Compound	Symmetry	System	Theory	Remark	ω_max(Γ) [1/cm]
hcp aluminium	-	strained +2.4% in shear between [1-100] and [0001]	EAM (force field)	without LO-TO splitting	290
AgIn5S8	P-42m	-	DFT-r2SCAN	without LO-TO splitting	353
VMoN (vanadium molybdenum nitride)	P4/nmm, tetragonal	-	DFT-PBEsol	without LO-TO splitting	626
ScInTe2 (scandium indium telluride)	P63/mmc, hexagonal	-	HSE03	without LO-TO splitting	256